Relaxed structures from a DFT study of interstitial Cu at the Ga core of the Lomer edge dislocation in GaAs (F-43m)

They can include metastable forms and reference structures, such as a clean host or a free molecule. Learned potentials proposed many of the starting structures, and made any amorphous part.

The defect in the dipole's cell (As280CuGa280, charge -1), relaxed in r2SCAN:
561
Lattice="19.9079 -20.1493 -2.0116 19.9108 20.1493 1.9971 0 0 16.0337" pbc="T T T"
Ga 19.911 -17.999 -0.012
As 21.99 -16.554 -0.014
As 18.059 -16.485 -0.007
Ga 24.424 -12.285 -0.015
Ga 20.441 -12.235 -0.009
Ga 16.54 -12.135 -0.007
Ga 12.625 -11.975 -0.003
As 26.505 -10.9 -0.019
As 22.455 -10.804 -0.01
As 10.611 -10.666 -0.002
As 14.632 -10.671 -0.003
As 18.527 -10.744 -0.007
Ga 8.628 -6.665 0
Ga 12.598 -6.671 -0.001
Ga 16.508 -6.561 -0.004
Ga 20.393 -6.481 -0.009
Ga 24.404 -6.471 -0.013
Ga 28.491 -6.399 -0.016
Ga 32.561 -6.399 -0.017
As 10.616 -5.354 0.001
As 6.729 -5.204 0
As 14.507 -5.222 0
As 18.376 -5.047 -0.006
As 22.339 -5.031 -0.011
As 26.378 -4.983 -0.011
As 34.672 -4.98 -0.019
As 30.526 -4.88 -0.016
Ga 11.893 -1.238 0.033
Ga 15.836 -0.927 0.003
Ga 5.495 -0.825 -0.014
Ga 1.506 -0.739 -0.004
Ga 19.738 -0.75 -0.009
Ga 23.759 -0.701 -0.008
Ga 37.296 -0.695 -0.019
Ga 27.803 -0.628 -0.014
Ga 33.242 -0.625 -0.014
Ga 9.38 -1.133 0.057
Cu 11.4 1.124 0.961
As 10.345 3.049 1.901
As 19.53 -19.399 1.994
Ga 18.291 -15.078 1.997
Ga 22.238 -15.137 1.992
As 20.323 -13.651 1.997
As 24.325 -13.731 1.992
As 16.468 -13.508 1.999
Ga 18.534 -9.353 1.998
Ga 22.468 -9.362 1.995
Ga 26.507 -9.41 1.986
Ga 10.611 -9.325 2.003
Ga 14.625 -9.327 2.002
As 8.604 -8.006 2.004
As 12.622 -8.009 2.005
As 16.578 -7.926 2.002
As 20.48 -7.9 1.997
As 24.478 -7.932 1.991
As 28.509 -7.898 1.986
Ga 10.617 -4.025 2.002
Ga 14.405 -3.876 2.008
Ga 6.843 -3.835 1.996
Ga 18.213 -3.652 2.007
Ga 22.163 -3.601 1.994
Ga 26.249 -3.523 1.994
Ga 34.805 -3.518 1.986
Ga 30.525 -3.376 1.989
As 8.809 -2.488 2.012
As 12.455 -2.517 2.022
As 16.157 -2.255 2.036
As 5.101 -2.208 2
As 20.079 -2.151 1.998
As 24.084 -2.121 1.997
As 36.972 -2.116 1.986
As 28.23 -2.014 1.991
As 32.819 -2.012 1.99
Ga 13.53 1.754 2.039
Ga 8.012 1.951 1.988
Ga 3.979 2.104 2
Ga 17.275 2.094 2.005
Ga 21.234 2.146 2
Ga 25.122 2.217 1.994
Ga 35.924 2.218 1.99
Ga 28.791 2.674 1.996
Ga 32.255 2.676 1.989
As 6.117 3.497 1.995
As 15.136 3.53 1.999
As 19.155 3.599 2
As 23.077 3.668 1.995
As 26.772 3.937 1.996
As 34.273 3.938 1.991
As 30.522 4.277 1.993
Ga 8.593 7.708 1.988
Ga 12.623 7.701 1.987
Ga 16.706 7.868 1.997
Ga 20.692 7.92 1.995
Ga 24.593 8.017 1.997
Ga 28.507 8.174 1.995
As 10.611 9.223 1.991
As 14.622 9.245 1.995
As 18.678 9.349 1.994
As 22.608 9.409 1.996
As 26.502 9.481 1.996
Ga 24.639 13.603 1.996
Ga 16.74 13.683 1.995
Ga 20.757 13.681 1.995
As 18.805 15.125 1.995
As 22.774 15.119 1.993
Ga 19.932 -17.998 3.997
As 22.027 -16.559 3.996
As 18.074 -16.486 4.001
Ga 24.426 -12.283 3.995
Ga 20.442 -12.233 4.001
Ga 16.541 -12.134 4.003
Ga 12.626 -11.974 4.006
As 26.512 -10.906 3.985
As 22.456 -10.803 4
As 10.611 -10.665 4.008
As 14.633 -10.669 4.007
As 18.528 -10.744 4.003
Ga 8.628 -6.662 4.006
Ga 12.596 -6.669 4.01
Ga 16.507 -6.561 4.008
Ga 20.394 -6.482 4.005
Ga 24.404 -6.471 3.996
Ga 28.491 -6.399 3.992
Ga 32.561 -6.399 3.99
As 10.615 -5.351 4.009
As 6.73 -5.201 4.001
As 14.506 -5.223 4.016
As 18.378 -5.05 4.015
As 22.34 -5.031 3.999
As 26.379 -4.984 3.998
As 34.672 -4.98 3.989
As 30.526 -4.88 3.993
Ga 9.392 -1.195 4.007
Ga 11.837 -1.217 4.006
Ga 15.769 -0.864 4.047
Ga 5.521 -0.817 4.006
Ga 1.512 -0.738 4.007
Ga 19.737 -0.748 4.005
Ga 23.759 -0.7 4.003
Ga 37.298 -0.695 3.991
Ga 27.804 -0.628 3.996
Ga 33.243 -0.624 3.995
As 7.704 0.535 3.989
As 3.646 0.698 4.006
As 17.602 0.692 4.011
As 21.618 0.748 4.005
As 25.624 0.842 3.999
As 35.427 0.842 3.995
As 29.28 1.338 4
As 31.768 1.34 3.994
Ga 10.595 4.561 3.989
Ga 6.371 4.915 4.003
Ga 14.843 4.93 4.029
Ga 18.896 5.015 4.008
Ga 22.842 5.074 4
Ga 26.678 5.307 4.001
Ga 34.366 5.308 3.996
Ga 30.522 5.575 3.998
As 8.575 6.177 3.979
As 12.635 6.17 3.978
As 16.808 6.42 4.006
As 20.81 6.502 4.001
As 24.666 6.642 4.002
As 28.514 6.842 4
As 32.529 6.842 3.999
Ga 10.616 10.734 3.995
Ga 14.63 10.739 3.999
Ga 18.672 10.795 3.999
Ga 22.607 10.804 4
Ga 26.511 10.826 4
As 16.66 12.22 3.998
As 24.563 12.232 3.999
As 12.631 12.251 3.998
As 20.661 12.257 3.999
Ga 22.962 16.53 3.999
Ga 18.99 16.557 4
As 21.074 18.006 3.999
As 13.584 0.463 4.079
As 19.538 -19.398 6.001
Ga 18.296 -15.077 6.006
Ga 22.248 -15.136 5.999
As 20.329 -13.653 6.005
As 24.338 -13.739 5.996
As 16.47 -13.509 6.007
Ga 18.533 -9.352 6.008
Ga 22.468 -9.361 6.004
Ga 26.511 -9.413 5.991
Ga 10.61 -9.323 6.012
Ga 14.624 -9.325 6.011
As 8.604 -8.001 6.012
As 12.62 -8.007 6.015
As 16.577 -7.926 6.013
As 20.48 -7.9 6.009
As 24.48 -7.934 5.999
As 28.51 -7.899 5.993
Ga 10.613 -4.013 6.01
Ga 14.39 -3.854 6.016
Ga 6.842 -3.841 6.007
Ga 18.198 -3.639 6.02
Ga 22.159 -3.598 6.003
Ga 26.248 -3.523 6.002
Ga 34.805 -3.519 5.995
Ga 30.525 -3.376 5.997
As 8.794 -2.488 6.007
As 12.442 -2.499 6.012
As 5.104 -2.21 6.008
As 16.146 -2.24 6.043
As 20.074 -2.149 6.009
As 24.081 -2.121 6.007
As 36.972 -2.116 5.994
As 28.23 -2.014 6
As 32.819 -2.012 5.999
Ga 8.147 1.899 5.999
Ga 13.077 1.924 6.028
Ga 4.031 2.102 6.008
Ga 17.205 2.102 6.011
Ga 21.21 2.15 6.008
Ga 25.113 2.218 6.003
Ga 35.933 2.219 5.999
Ga 28.789 2.675 6.005
Ga 32.257 2.677 5.999
As 10.617 3.063 5.998
As 6.221 3.469 6.004
As 15.014 3.471 6.012
As 19.114 3.591 6.011
As 23.063 3.666 6.005
As 26.768 3.936 6.005
As 34.278 3.938 6
As 30.522 4.276 6.002
Ga 8.601 7.696 5.989
Ga 12.622 7.694 5.991
Ga 16.712 7.871 6.009
Ga 20.694 7.922 6.005
Ga 24.595 8.018 6.006
Ga 28.508 8.175 6.004
As 10.613 9.22 5.994
As 14.623 9.241 5.998
As 18.681 9.352 6.004
As 22.61 9.41 6.005
As 26.503 9.482 6.005
Ga 24.642 13.605 6.001
Ga 16.741 13.683 6.003
Ga 20.758 13.681 6.003
As 18.805 15.124 6.004
As 22.774 15.118 6.002
Ga 19.935 -17.997 8.005
As 22.031 -16.559 8.002
As 18.076 -16.486 8.009
Ga 24.43 -12.287 7.999
Ga 20.443 -12.233 8.009
Ga 16.54 -12.133 8.012
Ga 12.624 -11.973 8.015
As 26.51 -10.901 7.996
As 22.459 -10.806 8.006
As 10.61 -10.662 8.017
As 14.631 -10.668 8.016
As 18.527 -10.743 8.013
Ga 8.629 -6.659 8.016
Ga 12.594 -6.662 8.018
Ga 16.5 -6.554 8.016
Ga 20.388 -6.476 8.013
Ga 24.402 -6.47 8.002
Ga 28.491 -6.4 7.999
Ga 32.56 -6.4 7.998
As 10.613 -5.344 8.017
As 6.726 -5.205 8.013
As 14.502 -5.213 8.021
As 18.37 -5.043 8.022
As 22.337 -5.029 8.007
As 26.377 -4.984 8.006
As 34.672 -4.981 7.998
As 30.526 -4.881 8
Ga 9.394 -1.222 8.02
Ga 11.829 -1.223 8.019
Ga 5.531 -0.818 8.011
Ga 15.698 -0.816 8.023
Ga 1.52 -0.737 8.014
Ga 19.713 -0.739 8.01
Ga 23.749 -0.698 8.01
Ga 37.302 -0.694 7.998
Ga 27.799 -0.627 8.004
Ga 33.245 -0.624 8.003
As 7.732 0.529 8.01
As 13.493 0.529 8.02
As 3.66 0.701 8.013
As 17.57 0.7 8.013
As 21.602 0.75 8.012
As 25.617 0.843 8.006
As 35.431 0.842 8.003
As 29.278 1.337 8.009
As 31.767 1.339 8.002
Ga 10.617 4.624 7.991
Ga 6.394 4.911 8.006
Ga 14.836 4.92 8.012
Ga 18.891 5.017 8.013
Ga 22.839 5.075 8.009
Ga 26.677 5.308 8.009
Ga 34.368 5.309 8.004
Ga 30.522 5.575 8.007
As 8.581 6.197 7.997
As 12.649 6.201 8.002
As 16.801 6.414 8.01
As 20.807 6.501 8.009
As 24.665 6.642 8.011
As 28.514 6.843 8.009
As 32.53 6.843 8.007
Ga 10.617 10.733 8.002
Ga 14.63 10.737 8.004
Ga 18.674 10.797 8.008
Ga 22.608 10.805 8.009
Ga 26.512 10.828 8.009
As 16.66 12.219 8.005
As 24.564 12.234 8.006
As 12.631 12.25 8.005
As 20.662 12.258 8.008
Ga 22.962 16.53 8.007
Ga 18.989 16.557 8.009
As 21.075 18.006 8.008
As 19.536 -19.398 10.008
Ga 18.295 -15.078 10.013
Ga 22.246 -15.136 10.006
As 20.328 -13.654 10.012
As 24.335 -13.737 10.003
As 16.47 -13.51 10.014
Ga 22.466 -9.361 10.008
Ga 26.504 -9.405 9.997
Ga 10.61 -9.319 10.022
Ga 14.62 -9.321 10.02
Ga 18.527 -9.348 10.016
As 8.604 -7.996 10.024
As 12.617 -8 10.024
As 16.57 -7.919 10.023
As 20.478 -7.901 10.012
As 24.475 -7.93 10.005
As 28.508 -7.896 10.003
Ga 10.612 -4.013 10.023
Ga 14.387 -3.85 10.025
Ga 6.838 -3.848 10.022
Ga 18.179 -3.62 10.018
Ga 22.152 -3.596 10.01
Ga 26.244 -3.522 10.01
Ga 34.805 -3.518 10.003
Ga 30.524 -3.375 10.005
As 8.787 -2.498 10.026
As 12.439 -2.498 10.026
As 5.105 -2.21 10.014
As 16.12 -2.212 10.023
As 20.065 -2.145 10.013
As 24.075 -2.12 10.014
As 36.973 -2.116 10.002
As 28.226 -2.013 10.007
As 32.82 -2.012 10.007
Ga 8.166 1.917 10.006
Ga 13.049 1.926 10.008
Ga 4.038 2.105 10.015
Ga 17.188 2.111 10.011
Ga 21.202 2.152 10.015
Ga 25.109 2.219 10.01
Ga 35.935 2.219 10.007
Ga 28.788 2.675 10.013
Ga 32.257 2.676 10.006
As 10.611 3.097 9.995
As 6.227 3.471 10.01
As 14.997 3.473 10.011
As 19.106 3.591 10.016
As 23.059 3.665 10.012
As 26.766 3.936 10.013
As 34.278 3.936 10.007
As 30.522 4.275 10.01
Ga 8.6 7.707 10.002
Ga 12.629 7.713 10.006
Ga 16.71 7.868 10.012
Ga 20.695 7.923 10.013
Ga 24.595 8.02 10.014
Ga 28.508 8.177 10.013
As 10.614 9.228 10.007
As 14.629 9.25 10.011
As 18.68 9.35 10.011
As 22.611 9.413 10.015
As 26.503 9.485 10.014
Ga 24.64 13.602 10.012
Ga 16.739 13.681 10.011
Ga 20.758 13.682 10.012
As 18.804 15.123 10.012
As 22.774 15.118 10.011
Ga 19.929 -17.999 12.013
As 22.022 -16.558 12.01
As 18.071 -16.486 12.017
Ga 24.421 -12.282 12.004
Ga 20.439 -12.234 12.015
Ga 16.539 -12.134 12.018
Ga 12.624 -11.974 12.021
As 26.499 -10.891 12
As 22.453 -10.802 12.012
As 10.61 -10.664 12.023
As 14.63 -10.67 12.021
As 18.525 -10.744 12.017
Ga 8.629 -6.655 12.03
Ga 12.591 -6.659 12.03
Ga 16.493 -6.548 12.029
Ga 20.388 -6.479 12.014
Ga 24.401 -6.47 12.011
Ga 28.49 -6.399 12.009
Ga 32.56 -6.399 12.008
As 10.611 -5.336 12.034
As 6.735 -5.19 12.041
As 14.493 -5.202 12.037
As 18.37 -5.045 12.013
As 22.335 -5.03 12.013
As 26.376 -4.983 12.014
As 34.672 -4.98 12.006
As 30.525 -4.88 12.009
Ga 9.386 -1.213 12.027
Ga 11.818 -1.199 12.012
Ga 5.526 -0.816 12.014
Ga 15.696 -0.808 12.016
Ga 1.517 -0.738 12.021
Ga 19.713 -0.74 12.016
Ga 23.749 -0.698 12.018
Ga 37.301 -0.695 12.006
Ga 27.798 -0.627 12.012
Ga 33.245 -0.624 12.011
As 7.724 0.535 12.008
As 13.49 0.541 12.013
As 3.656 0.702 12.018
As 17.57 0.703 12.014
As 21.601 0.75 12.019
As 25.616 0.843 12.014
As 35.43 0.842 12.011
As 29.277 1.337 12.017
As 31.766 1.339 12.01
Ga 10.612 4.629 11.992
Ga 6.391 4.916 12.011
Ga 14.833 4.926 12.005
Ga 18.888 5.016 12.019
Ga 22.838 5.075 12.016
Ga 26.676 5.308 12.017
Ga 34.367 5.308 12.011
Ga 30.521 5.574 12.014
As 8.576 6.204 12.008
As 12.645 6.205 12.01
As 16.801 6.416 12.017
As 20.805 6.5 12.017
As 24.663 6.642 12.018
As 28.513 6.842 12.016
As 32.529 6.842 12.014
Ga 10.616 10.737 12.013
Ga 14.63 10.739 12.018
Ga 18.673 10.795 12.015
Ga 22.611 10.809 12.02
Ga 26.513 10.831 12.019
As 16.66 12.219 12.016
As 24.567 12.24 12.022
As 12.631 12.252 12.016
As 20.662 12.257 12.016
Ga 22.963 16.531 12.014
Ga 18.99 16.557 12.016
As 21.076 18.007 12.015
As 19.526 -19.399 14.016
Ga 18.289 -15.078 14.021
Ga 22.233 -15.136 14.014
As 20.319 -13.651 14.019
As 24.316 -13.729 14.008
As 16.466 -13.509 14.022
Ga 18.533 -9.353 14.022
Ga 22.467 -9.362 14.018
Ga 26.506 -9.408 14.01
Ga 10.61 -9.325 14.028
Ga 14.624 -9.327 14.026
As 8.604 -8.004 14.029
As 12.62 -8.008 14.028
As 16.576 -7.926 14.025
As 20.479 -7.9 14.02
As 24.476 -7.932 14.016
As 28.508 -7.897 14.013
Ga 10.603 -4.008 14.044
Ga 6.857 -3.818 14.049
Ga 14.38 -3.84 14.047
Ga 18.202 -3.646 14.017
Ga 22.158 -3.599 14.018
Ga 26.247 -3.523 14.018
Ga 34.804 -3.518 14.011
Ga 30.524 -3.376 14.014
As 12.421 -2.476 14.031
As 5.099 -2.21 14.017
As 16.147 -2.24 13.997
As 20.071 -2.149 14.018
As 24.08 -2.121 14.021
As 36.972 -2.116 14.01
As 28.228 -2.014 14.015
As 32.819 -2.012 14.015
Ga 8.133 1.909 14.011
Ga 13.056 1.96 13.983
Ga 4.024 2.102 14.023
Ga 17.197 2.103 14.014
Ga 21.207 2.15 14.023
Ga 25.111 2.218 14.019
Ga 35.931 2.218 14.015
Ga 28.787 2.674 14.021
Ga 32.256 2.676 14.014
As 10.595 3.092 14.002
As 6.21 3.476 14.016
As 15.01 3.481 14.011
As 19.108 3.59 14.025
As 23.06 3.666 14.02
As 26.766 3.936 14.021
As 34.276 3.937 14.015
As 30.521 4.275 14.018
Ga 8.584 7.724 14.003
Ga 12.62 7.702 14.022
Ga 16.708 7.87 14.02
Ga 20.693 7.922 14.019
Ga 24.594 8.018 14.021
Ga 28.507 8.175 14.02
As 10.61 9.228 14.017
As 14.622 9.245 14.023
As 18.679 9.35 14.019
As 22.609 9.411 14.021
As 26.502 9.483 14.021
Ga 24.647 13.611 14.029
Ga 16.74 13.683 14.02
Ga 20.757 13.68 14.02
As 18.806 15.124 14.02
As 22.774 15.117 14.017
As 8.815 -2.449 14.07
As 7.659 0.55 16.025
As 13.633 0.517 15.955
As 3.634 0.701 16.027
As 17.599 0.701 16.023
As 21.617 0.749 16.026
As 25.623 0.842 16.022
As 35.425 0.842 16.019
As 29.279 1.338 16.025
As 31.766 1.34 16.019
Ga 10.53 4.631 15.985
Ga 6.36 4.92 16.017
Ga 14.826 4.93 15.999
Ga 18.891 5.016 16.025
Ga 22.839 5.074 16.024
Ga 26.676 5.307 16.025
Ga 34.364 5.308 16.02
Ga 30.52 5.575 16.022
As 8.539 6.224 16.004
As 12.617 6.18 16.027
As 16.798 6.417 16.025
As 20.806 6.501 16.023
As 24.664 6.642 16.025
As 28.513 6.842 16.024
As 32.528 6.842 16.023
Ga 10.614 10.736 16.022
Ga 14.63 10.739 16.025
Ga 18.672 10.795 16.024
Ga 22.606 10.804 16.026
Ga 26.511 10.826 16.026
As 16.66 12.22 16.024
As 24.563 12.232 16.027
As 12.63 12.251 16.024
As 20.661 12.257 16.025
Ga 22.96 16.527 16.02
Ga 18.989 16.557 16.024
As 21.074 18.006 16.022
